First-principles data

formula  space group  case  theory  remark  defect formation energy [eV]
Mg₅ZnCdSe₇  Imm2, orthorhombic  neutral Mg monovacancy (V(Mg)) (site 3 of 5), 28-atom supercell, elemental reference states  r2SCAN+rVV10  doubtful: it includes the strain energy of another functional's geometry  4.76
Zr₂GeSiO₈  I-4, tetragonal  neutral Zr monovacancy (V(Zr)) (site 1 of 2), 24-atom supercell, elemental reference states  PBE  -  16.48
MgLa₆Al  P4/mmm, tetragonal  neutral La monovacancy (V(La)) (next to 2 Al, 8 La and 2 Mg), 32-atom supercell, elemental reference states  PBEsol  -  1.39
TeSe  P3₂21, trigonal  neutral Se monovacancy (V(Se)), Se-rich environment, 24 atoms per supercell  PBE+D3(BJ)  -  0.95
dhcp Pd  -  neutral vacancy (V(Pd)) (site 1 of 2), referenced to the elemental phases, 36 atoms per supercell, biaxial ε∥ = +1% in (0001)  PBE  -  1.25
Tl₃AsSe₃  R3m, rhombohedral  neutral As self-interstitial (Asᵢ), 28-atom supercell, elemental reference states  r²SCAN  -  1.36
Hf₃Zr₂N₅  R-3m, rhombohedral  neutral interstitial H atom (Hᵢ), 30-atom supercell, elemental reference states  optB88-vdW  doubtful: it includes the strain energy of another functional's geometry  1.30
TaNbN  P3m1, trigonal  neutral Nb on the Ta site (Nb(Ta)), 27-atom supercell, elemental reference states  PET-OMat-S (machine-learned potential)  -  0.08
TiTaNbC₃  P3m1, trigonal  neutral Ti monovacancy (V(Ti)), 24-atom supercell, elemental reference states  PET-OMat-S (machine-learned potential)  -  6.00
Ga₅AlP₃As₃  Pm, monoclinic  neutral As monovacancy (V(As)) (site 2 of 3), 24-atom supercell, elemental reference states  r²SCAN  doubtful: it includes the strain energy of another functional's geometry  3.93
CoNiAl₂  Pmma, orthorhombic  neutral Co on the Ni site (Co(Ni)), 32-atom supercell, elemental reference states  r²SCAN  doubtful: it includes the strain energy of another functional's geometry  -0.14
rock-salt TiN  Fm-3m, cubic  neutral interstitial O atom (Oᵢ), N-rich environment, 32 atoms per supercell  SevenNet-0 (machine-learned potential)  -  1.13
LiAl  R-3m, rhombohedral  neutral Li on the Al site (Li(Al)), +2% biaxial (111) strain, 32-atom supercell, Li-rich conditions  SevenNet-l3i5 (machine-learned potential)  -  -0.33
α-WC  -  neutral C monovacancy (V(C)), C-rich environment, 36 atoms per supercell  SCAN  doubtful: it includes the strain energy of another functional's geometry  2.76
SiGe  P6₃/mmc, hexagonal  neutral Ge monovacancy (V(Ge)), Ge-rich environment, 32 atoms per supercell  LDA  doubtful: it includes the strain energy of another functional's geometry  3.24
Ga₃AsSb₂  P3m1, trigonal  neutral Ga on the As site (Ga(As)), 24-atom supercell, elemental reference states  LDA  doubtful: it includes the strain energy of another functional's geometry  1.30
CaNi2Si2  I4/mmm  neutral Ca vacancy, 25-atom cell, from the pure elements  PBE  -  3.45
W₂GeSi₃  Amm2, orthorhombic  neutral Ge on the Si site (Ge(Si)) (next to 3 Ge, 2 Si and 5 W), 36-atom supercell, elemental reference states  PET-MAD-S 1.6 (machine-learned potential)  -  0.74
M'-YTaO₄  P2/c, monoclinic  neutral Y monovacancy (V(Y)), 24-atom supercell, elemental reference states  PET-OMat-S (machine-learned potential)  -  14.14
marcasite-type FeSe₂  -  neutral Se on the Fe site (Se(Fe)), Fe-rich environment, 24 atoms per supercell  MACE-MPA-0 (machine-learned potential)  -  3.67
HfTi₂N₃  P-3m1, trigonal  neutral Ti monovacancy (V(Ti)), 24-atom supercell, elemental reference states  PBEsol  -  3.69
Mg₂SSe  R-3m, rhombohedral  neutral Se on the S site (Se(S)), 28-atom supercell, elemental reference states  PET-OMat-S (machine-learned potential)  -  0.40
Pb2ZrTiO6  Pmm2  neutral O vacancy (next to 2 Zr), 30-atom cell, from the pure elements  r²SCAN  doubtful: it includes the strain energy of another functional's geometry  5.65
PdTe2  P-3m1  neutral H interstitial, 27-atom cell, Pd-rich  PBE  doubtful: it includes the strain energy of another functional's geometry  1.10
Mg₃CTe  Pm-3m, cubic  neutral C monovacancy (V(C)), 35-atom supercell, elemental reference states  PET-OMAD-S (machine-learned potential)  -  0.65
Cu₂Al₃  P-3m1, trigonal  neutral Cu monovacancy (V(Cu)), Al-rich environment, 30 atoms per supercell  RPBE  doubtful: it includes the strain energy of another functional's geometry  0.14
ScZnGaO₄  R3m, rhombohedral  neutral O monovacancy (V(O)) (next to 3 Sc and 1 Zn), 28-atom supercell, elemental reference states  LDA  -  5.83
Mg₆CuSb  Amm2, orthorhombic  neutral Cu monovacancy (V(Cu)), 32-atom supercell, elemental reference states  LDA  doubtful: it includes the strain energy of another functional's geometry  0.08
Zn₄S₃Se  P3m1, trigonal  neutral Se monovacancy (V(Se)), 32-atom supercell, elemental reference states  PET-OMat-S (machine-learned potential)  -  3.31
InGaSe2  R3m  neutral Ga vacancy, 28-atom cell, from the pure elements  PBE+D3  doubtful: it includes the strain energy of another functional's geometry  1.98
Zn₆SSe₅  P3m1, trigonal  neutral Se monovacancy (V(Se)) (site 2 of 5), 36-atom supercell, elemental reference states  r2SCAN+SOC  doubtful: it includes the strain energy of another functional's geometry  3.81
Cd₂Zn₆S₇Se  P3m1, trigonal  neutral Zn monovacancy (V(Zn)) (site 3 of 6), 48-atom supercell, elemental reference states  PBEsol  -  3.96